Calculations on rock-salt lanthanum monoantimonide (r2SCAN-relaxed structure) with LAK + Boltzmann transport with a constant relaxation time (remark: the same calculation in r2SCAN missed its lab check on Hall coefficients for a constant mean free path; without dispersion, so weakly bound layers or chains may lie too far apart; its Fermi surface is small, so slight doping could change this greatly) yield an ordinary RH at 295 K (low-field limit, negative if electron-like) of -189 ×10⁻¹⁰ m³/C.
With HSE06 + Boltzmann transport with a constant relaxation time, we obtain for pyrite-type silicon diphosphide (Pa-3, #205) (r2SCAN-relaxed structure) (remark: the same calculation in r2SCAN missed its lab check on Hall coefficients for a constant mean free path; the mean Hall coefficient's sign depends on the scattering that is assumed) an ordinary RH at 295 K (low-field limit, negative if electron-like) of -11.1 ×10⁻¹⁰ m³/C.
With LAK + Boltzmann transport with a constant relaxation time, we obtain for Al1 I2 Pd5 (I4/mmm, #139) (r2SCAN-relaxed structure) (remark: the same calculation in r2SCAN missed its lab check on Hall coefficients for a constant mean free path; without dispersion, so weakly bound layers or chains may lie too far apart; so anisotropic that a polycrystal's value can lie far from the mean) a low-field Hall coefficient R0 for H ∥ a at T = 295 K of 2.40 ×10⁻¹⁰ m³/C, an ordinary Hall resistivity per unit field ρH/B at 295 K for weak B along c (negative for electron-like conduction) of -2.90 ×10⁻¹⁰ m³/C and an ordinary Hall effect (OHE) coefficient averaged over orientations at 295 K (weak field, negative for electrons) of 0.630 ×10⁻¹⁰ m³/C.
With LAK + Boltzmann transport with a constant relaxation time, we obtain for FeSi-type ZrSb (r2SCAN-relaxed structure) (remark: the same calculation in r2SCAN missed its lab check on Hall coefficients for a constant mean free path; the mean Hall coefficient's sign depends on the scattering that is assumed) an ordinary RH at 295 K (low-field limit, negative if electron-like) of -0.561 ×10⁻¹⁰ m³/C.
Calculations on rock-salt titanium mononitride (r2SCAN-relaxed structure) with LAK + Boltzmann transport with a constant relaxation time (remark: the same calculation in r2SCAN missed its lab check on Hall coefficients for a constant mean free path) yield an ordinary RH at 295 K (low-field limit, negative if electron-like) of -0.943 ×10⁻¹⁰ m³/C.
With LAK + Boltzmann transport with a constant relaxation time, we obtain for Ba1 In2 Rh1 (Cmcm, #63) (geometry optimized at the r²SCAN level, axis convention a < c < b) (remark: the same calculation in r2SCAN missed its lab check on Hall coefficients for a constant mean free path) a low-field Hall coefficient R0 for H ∥ a at T = 295 K of -2.09 ×10⁻¹⁰ m³/C, an ordinary Hall coefficient R0 at 295 K in a weak field parallel to b (negative for electron-like carriers) of 5.07 ×10⁻¹⁰ m³/C, an ordinary Hall resistivity per unit field ρH/B at 295 K for weak B along c (negative for electron-like conduction) of 2.42 ×10⁻¹⁰ m³/C and an ordinary Hall effect (OHE) coefficient averaged over orientations at 295 K (weak field, negative for electrons) of 1.80 ×10⁻¹⁰ m³/C.
With r²SCAN + Boltzmann transport with a constant mean free path, we obtain for La2Te5 (Cmcm) (r2SCAN structure, axes a < c < b) (remark: this method missed its lab check; without dispersion, so weakly bound layers or chains may lie too far apart; the mean Hall coefficient's sign depends on the scattering that is assumed; may not be converged; so anisotropic that a polycrystal's value can lie far from the mean; numerically unsure, as it hardly conducts in one direction) a low-field Hall coefficient R0 for H ∥ a at T = 295 K of 27.4 ×10⁻¹⁰ m³/C, an ordinary Hall coefficient R0 at 295 K in a weak field parallel to b (negative for electron-like carriers) of 0.036 ×10⁻¹⁰ m³/C, an ordinary Hall resistivity per unit field ρH/B at 295 K for weak B along c (negative for electron-like conduction) of 17.1 ×10⁻¹⁰ m³/C and an ordinary Hall effect (OHE) coefficient averaged over orientations at 295 K (weak field, negative for electrons) of 14.8 ×10⁻¹⁰ m³/C.
With PBEsol + Boltzmann transport with a constant relaxation time, we obtain for B1 C3 Lu3 (Cmcm, #63) (crystal structure from r²SCAN, cell edges a, b, c in order of increasing length) (remark: the same calculation in r2SCAN missed its lab check on Hall coefficients for a constant mean free path) a low-field Hall coefficient R0 for H ∥ a at T = 295 K of -11.9 ×10⁻¹⁰ m³/C, an ordinary Hall coefficient R0 at 295 K in a weak field parallel to b (negative for electron-like carriers) of -9.04 ×10⁻¹⁰ m³/C, an ordinary Hall resistivity per unit field ρH/B at 295 K for weak B along c (negative for electron-like conduction) of 18.3 ×10⁻¹⁰ m³/C and an ordinary Hall effect (OHE) coefficient averaged over orientations at 295 K (weak field, negative for electrons) of -0.860 ×10⁻¹⁰ m³/C.
With HSE06 + Boltzmann transport with a constant relaxation time, we obtain for As2 K1 Rh2 (I4/mmm, #139) (r2SCAN-relaxed structure) (remark: the same calculation in r2SCAN missed its lab check on Hall coefficients for a constant mean free path; so anisotropic that a polycrystal's value can lie far from the mean) a low-field Hall coefficient R0 for H ∥ a at T = 295 K of -1.68 ×10⁻¹⁰ m³/C, an ordinary Hall resistivity per unit field ρH/B at 295 K for weak B along c (negative for electron-like conduction) of -6.02 ×10⁻¹⁰ m³/C and an ordinary Hall effect (OHE) coefficient averaged over orientations at 295 K (weak field, negative for electrons) of -3.12 ×10⁻¹⁰ m³/C.
Calculations on La2 Ni2 Zn1 (Immm, #71) (crystal structure from r²SCAN, cell edges a, b, c in order of increasing length) with HSE06 + Boltzmann transport with a constant relaxation time (remark: the same calculation in r2SCAN missed its lab check on Hall coefficients for a constant mean free path; a component's sign depends on the scattering that is assumed) yield a low-field Hall coefficient R0 for H ∥ a at T = 295 K of 5.87 ×10⁻¹⁰ m³/C, an ordinary Hall coefficient R0 at 295 K in a weak field parallel to b (negative for electron-like carriers) of 4.40 ×10⁻¹⁰ m³/C, an ordinary Hall resistivity per unit field ρH/B at 295 K for weak B along c (negative for electron-like conduction) of 3.67 ×10⁻¹⁰ m³/C and an ordinary Hall effect (OHE) coefficient averaged over orientations at 295 K (weak field, negative for electrons) of 4.65 ×10⁻¹⁰ m³/C.
Calculations on Al2 Fe3 Si4 (Cmcm, #63) (geometry optimized at the r²SCAN level, axis convention a < c < b) with PBEsol + Boltzmann transport with a constant mean free path (remark: the same calculation in r2SCAN missed its lab check; so anisotropic that a polycrystal's value can lie far from the mean) yield a low-field Hall coefficient R0 for H ∥ a at T = 295 K of 58.7 ×10⁻¹⁰ m³/C, an ordinary Hall coefficient R0 at 295 K in a weak field parallel to b (negative for electron-like carriers) of 4.01 ×10⁻¹⁰ m³/C, an ordinary Hall resistivity per unit field ρH/B at 295 K for weak B along c (negative for electron-like conduction) of 5.36 ×10⁻¹⁰ m³/C and an ordinary Hall effect (OHE) coefficient averaged over orientations at 295 K (weak field, negative for electrons) of 22.7 ×10⁻¹⁰ m³/C.
With HSE06 + Boltzmann transport with a constant mean free path, we obtain for La1 P2 Ru2 (I4/mmm, #139) (r2SCAN-relaxed structure) (remark: the same calculation in r2SCAN missed its lab check) a low-field Hall coefficient R0 for H ∥ a at T = 295 K of 1.72 ×10⁻¹⁰ m³/C, an ordinary Hall resistivity per unit field ρH/B at 295 K for weak B along c (negative for electron-like conduction) of -4.20 ×10⁻¹⁰ m³/C and an ordinary Hall effect (OHE) coefficient averaged over orientations at 295 K (weak field, negative for electrons) of -0.252 ×10⁻¹⁰ m³/C.
With PBEsol + Boltzmann transport with a constant mean free path, we obtain for P1 Sn3 Zr5 (P63/mcm, #193) (r2SCAN-relaxed structure) (remark: the same calculation in r2SCAN missed its lab check; a component's sign depends on the scattering that is assumed) a low-field Hall coefficient R0 for H ∥ a at T = 295 K of 9.72 ×10⁻¹⁰ m³/C, an ordinary Hall resistivity per unit field ρH/B at 295 K for weak B along c (negative for electron-like conduction) of 0.957 ×10⁻¹⁰ m³/C and an ordinary Hall effect (OHE) coefficient averaged over orientations at 295 K (weak field, negative for electrons) of 6.80 ×10⁻¹⁰ m³/C.
Calculations on face-centered cubic metallic lead (r2SCAN-relaxed structure) with r²SCAN with spin–orbit coupling + Boltzmann transport with a constant relaxation time (remark: the same calculation in r2SCAN missed its lab check on Hall coefficients for a constant mean free path; the mean Hall coefficient's sign depends on the scattering that is assumed) yield an ordinary RH at 295 K (low-field limit, negative if electron-like) of -0.175 ×10⁻¹⁰ m³/C.
Calculations on Hg2 Na1 (P6/mmm, #191) (r2SCAN-relaxed structure) with r²SCAN + Boltzmann transport with a constant mean free path (remark: this method missed its lab check; the lattice has imaginary phonons at 295 K in one or more functionals; a component's sign depends on the scattering that is assumed; the bands' parts of the mean Hall coefficient nearly cancel, so unequal scattering could change even its sign) yield a low-field Hall coefficient R0 for H ∥ a at T = 295 K of -0.776 ×10⁻¹⁰ m³/C, an ordinary Hall resistivity per unit field ρH/B at 295 K for weak B along c (negative for electron-like conduction) of 0.544 ×10⁻¹⁰ m³/C and an ordinary Hall effect (OHE) coefficient averaged over orientations at 295 K (weak field, negative for electrons) of -0.336 ×10⁻¹⁰ m³/C.
Calculations on L12 Cu3Au (Pm-3m) (r2SCAN structure) with LAK + Boltzmann transport with a constant mean free path (remark: the same calculation in r2SCAN missed its lab check; the mean Hall coefficient's sign depends on the scattering that is assumed) yield an ordinary RH at 295 K (low-field limit, negative if electron-like) of -0.057 ×10⁻¹⁰ m³/C.
Calculations on In1 Lu1 Pt1 (P-62m, #189) (r2SCAN-relaxed structure) with PBEsol + Boltzmann transport with a constant relaxation time (remark: the same calculation in r2SCAN missed its lab check on Hall coefficients for a constant mean free path; so anisotropic that a polycrystal's value can lie far from the mean) yield a low-field Hall coefficient R0 for H ∥ a at T = 295 K of 3.10 ×10⁻¹⁰ m³/C, an ordinary Hall resistivity per unit field ρH/B at 295 K for weak B along c (negative for electron-like conduction) of 18.2 ×10⁻¹⁰ m³/C and an ordinary Hall effect (OHE) coefficient averaged over orientations at 295 K (weak field, negative for electrons) of 8.14 ×10⁻¹⁰ m³/C.
Calculations on Lu5 Sn3 (P63/mcm, #193) (r2SCAN-relaxed structure) with LAK + Boltzmann transport with a constant relaxation time (remark: the same calculation in r2SCAN missed its lab check on Hall coefficients for a constant mean free path; may not be converged) yield a low-field Hall coefficient R0 for H ∥ a at T = 295 K of -19.8 ×10⁻¹⁰ m³/C, an ordinary Hall resistivity per unit field ρH/B at 295 K for weak B along c (negative for electron-like conduction) of -10.4 ×10⁻¹⁰ m³/C and an ordinary Hall effect (OHE) coefficient averaged over orientations at 295 K (weak field, negative for electrons) of -16.7 ×10⁻¹⁰ m³/C.
With PBEsol + Boltzmann transport with a constant mean free path, we obtain for CsHgBr3 (Pm-3m) (r2SCAN structure) (remark: the same calculation in r2SCAN missed its lab check; without dispersion, so weakly bound layers or chains may lie too far apart; the mean Hall coefficient's sign depends on the scattering that is assumed) an ordinary RH at 295 K (low-field limit, negative if electron-like) of 38.1 ×10⁻¹⁰ m³/C.
With PBEsol + Boltzmann transport with a constant mean free path, we obtain for heazlewoodite-type nickel subselenide (r2SCAN-relaxed structure) (remark: the same calculation in r2SCAN missed its lab check) a low-field Hall coefficient R0 for H ∥ a at T = 295 K of -0.944 ×10⁻¹⁰ m³/C, an ordinary Hall resistivity per unit field ρH/B at 295 K for weak B along c (negative for electron-like conduction) of -1.23 ×10⁻¹⁰ m³/C and an ordinary Hall effect (OHE) coefficient averaged over orientations at 295 K (weak field, negative for electrons) of -1.04 ×10⁻¹⁰ m³/C.
With PBEsol + Boltzmann transport with a constant relaxation time, we obtain for P1 Pd5 Sn1 (P4/mmm, #123) (r2SCAN-relaxed structure) (remark: the same calculation in r2SCAN missed its lab check on Hall coefficients for a constant mean free path; the mean Hall coefficient's sign depends on the scattering that is assumed) a low-field Hall coefficient R0 for H ∥ a at T = 295 K of 1.98 ×10⁻¹⁰ m³/C, an ordinary Hall resistivity per unit field ρH/B at 295 K for weak B along c (negative for electron-like conduction) of -1.29 ×10⁻¹⁰ m³/C and an ordinary Hall effect (OHE) coefficient averaged over orientations at 295 K (weak field, negative for electrons) of 0.890 ×10⁻¹⁰ m³/C.
Calculations on Ge2 Mg1 Y2 (P4/mbm, #127) (r2SCAN-relaxed structure) with r²SCAN + Boltzmann transport with a constant mean free path (remark: this method missed its lab check; the bands' parts of the mean Hall coefficient nearly cancel, so unequal scattering could change even its sign) yield a low-field Hall coefficient R0 for H ∥ a at T = 295 K of -3.08 ×10⁻¹⁰ m³/C, an ordinary Hall resistivity per unit field ρH/B at 295 K for weak B along c (negative for electron-like conduction) of 18.0 ×10⁻¹⁰ m³/C and an ordinary Hall effect (OHE) coefficient averaged over orientations at 295 K (weak field, negative for electrons) of 3.95 ×10⁻¹⁰ m³/C.
Calculations on B4 Os3 Sc1 (Cmcm, #63) (geometry optimized at the r²SCAN level, axis convention a < c < b) with LAK + Boltzmann transport with a constant mean free path (remark: the same calculation in r2SCAN missed its lab check; the mean Hall coefficient's sign depends on the scattering that is assumed; so anisotropic that a polycrystal's value can lie far from the mean; numerically unsure, as it hardly conducts in one direction) yield a low-field Hall coefficient R0 for H ∥ a at T = 295 K of 15.5 ×10⁻¹⁰ m³/C, an ordinary Hall coefficient R0 at 295 K in a weak field parallel to b (negative for electron-like carriers) of -1.48 ×10⁻¹⁰ m³/C, an ordinary Hall resistivity per unit field ρH/B at 295 K for weak B along c (negative for electron-like conduction) of 5.74 ×10⁻¹⁰ m³/C and an ordinary Hall effect (OHE) coefficient averaged over orientations at 295 K (weak field, negative for electrons) of 6.59 ×10⁻¹⁰ m³/C.
Calculations on L10 TiGa (P4/mmm) (r2SCAN structure) with HSE06 + Boltzmann transport with a constant relaxation time (remark: the same calculation in r2SCAN missed its lab check on Hall coefficients for a constant mean free path) yield a low-field Hall coefficient R0 for H ∥ a at T = 295 K of -0.771 ×10⁻¹⁰ m³/C, an ordinary Hall resistivity per unit field ρH/B at 295 K for weak B along c (negative for electron-like conduction) of -0.357 ×10⁻¹⁰ m³/C and an ordinary Hall effect (OHE) coefficient averaged over orientations at 295 K (weak field, negative for electrons) of -0.633 ×10⁻¹⁰ m³/C.